Calculated properties

formula & space group & system & method & remark & result & measured \\
\hline
Fe₃PtNi₂ & Cmmm & - & SCAN & - & density of states within about 0.2 eV of the Fermi level 0.538 states/eV per atom; spin polarisation near the Fermi level -46.81 %; largest spin moment on one atom 3.000 μB & - \\
PbHgSe2 & P3m1 & - & WC & doubtful: it includes the strain energy of another functional's geometry & energy of formation -0.33 eV/atom & - \\
CaMgS₂ & Pmmn & - & LDA & - & hole mass (harmonic mean over directions) 0.561 m_e & - \\
CoPtNi₃Al₅ & I4mm & +3% biaxial strain in the (001) plane & r2SCAN & - & strain normal to the (001) plane -4.743 % & - \\
V₄CrMn & P4/mmm & - & BLYP & - & density of states within about 0.2 eV of the Fermi level 0.845 states/eV per atom & - \\
SrZrSe3 & Pnma & -1% uniaxial strain along [001] & HSE06 & - & calculated band gap 0.93 eV & - \\
Cd3Zn3Se5Te & P3m1 & +1.6% biaxial strain in the (0001) plane & MS-PBEl & - & volume 27.7 Å³/atom & - \\
tetragonal U₃Si & - & - & HSE06 & - & density of states within about 0.2 eV of the Fermi level 1.023 states/eV per atom & - \\
AuSi₄Sb₂ & C2/m & +2% biaxial strain in the (001) plane & HISS & - & calculated band gap 0.00 eV & - \\
YNbSe4 & C2/c & - & MACE-MPA-0 (machine-learned potential) & - & shear modulus (Hill average) 9.23 GPa; Young's modulus (Hill average) 26.01 GPa; Poisson's ratio (Hill average) 0.409; longitudinal speed of sound in a polycrystal 3.317 km/s; transverse speed of sound in a polycrystal 1.300 km/s; elastic Debye temperature 149.6 K & - \\
Cu₇PtIn & Imm2 & - & PBEsol & - & density of states within about 0.2 eV of the Fermi level 0.321 states/eV per atom & - \\
C₁₂H₈AuN₅O₃ & C2 & +0.75% biaxial strain in the (001) plane & r²SCAN+D3(BJ) & doubtful & hole mass (harmonic mean over directions) 2.198 m_e & - \\
LaCuGe & P6̄m2 & +1.5% biaxial strain in the (0001) plane & PBEsol+SOC & without LO-TO splitting & top optical phonon 206 cm-1 & - \\
Y₂AsTe & R3̄m & - & PET-OMat-S (machine-learned potential) & without LO-TO splitting & top optical phonon 203 cm-1 & - \\
Al₂TaC₂ & C2/c & - & SCAN & doubtful: it includes the strain energy of another functional's geometry & energy of formation -0.01 eV/atom & - \\
ZnInPS & R3m & - & N12 & - & mean electron mass 0.15 m_e & - \\
Sr₂BO₃Br & P321 & - & MACE-MPA-0 (machine-learned potential) & - & lowest optical phonon at the zone centre (negative if imaginary) -43.96 cm⁻¹ & - \\
H₈TiP₂F₆ & P3̄m1 & - & HSE06+D3 & doubtful & mean electron mass 4.99 m_e & - \\
Ca₂CrO₄ & I4/mmm & +4.5% shear strain between [110] and [001] & SevenNet-l3i5 (machine-learned potential) & - & energy relative to the unstrained cell 4.693 meV/atom; shear stress 2.764 GPa & - \\
CuS & F4̄3m & - & WC & doubtful: it includes the strain energy of another functional's geometry & energy of formation -0.22 eV/atom & CuS (P63/mmc): formation enthalpy -53.1 kJ/mol (298 K) \\
Ba₄P₂S & Fd3̄m & - & r2SCAN & - & energy of formation -1.50 eV/atom & - \\
Zr2NiGa3 & R-3m & on the lattice of Zr2AuGa3 & PBEsol+DMFT & - & calculated band gap 0.00 eV & - \\
Fe₆GaGe & P6̄m2 & -3% biaxial strain in the (0001) plane, other dimensions held & PBEsol & - & net moment 1.44 μB/atom & - \\
Sn3Si2GeN8 & Cm & - & HSE06 & - & calculated band gap 2.40 eV & - \\
Ba₅Ga₅Sn & P6̄m2 & - & SCAN & - & density of states within about 0.4 eV of the Fermi level 0.377 states/eV per atom & - \\
YbRuIn₂ & Cmcm & - & HSEsol & - & density of states within about 0.2 eV of the Fermi level 0.296 states/eV per atom & - \\
TaMo & Fd-3m & on the lattice of WMo & r²SCAN+SOC & doubtful & mean Fermi velocity 7.177 10⁵ m/s & - \\
Pb₂VO₄ & I4/mmm & on the lattice of Ba2VO4 & PBEsol+SOC & - & density of states within about 0.2 eV of the Fermi level 0.445 states/eV per atom; largest spin moment on one atom 0.839 μB; largest orbital moment on one atom, in size 0.005 μB & - \\
ScWCr & Imma & - & PBEsol & - & density 9.595 g/cm³; lattice constant a 5.103 Å; lattice constant b 5.275 Å; mean distance from the Cr site to its 12 nearest neighbours 2.803 Å & - \\
ordered Hg₀.₂₅Zn₀.₇₅Se & P4̄m2 & - & Stillinger-Weber (force field) & - & shear modulus (Hill average) 24.52 GPa; Young's modulus (Hill average) 64.80 GPa; elastic constant C11 101.0 GPa; elastic constant C12 37.52 GPa; elastic constant C13 45.66 GPa; elastic constant C33 85.45 GPa & - \\
TaAg₅Zn₄ & P4/mmm & - & MACE-MPA-0 (machine-learned potential) & - & shear modulus (Hill average) 27.81 GPa; Young's modulus (Hill average) 75.57 GPa; elastic constant C11 144.1 GPa; elastic constant C12 55.35 GPa; elastic constant C13 79.34 GPa; elastic constant C33 95.12 GPa & - \\
LaMoSbO₆ & P312 & - & vdW-DF-cx & - & volume 14.7 Å³/atom & - \\